crystal; symmetry; case; functional; strain energy E_s [meV atom⁻¹]; uniaxial stress (tension positive) [GPa]
CaSr3O4; Pm-3m; uniaxially strained by +0.5% along [001]; r2SCAN; 0.068; 0.837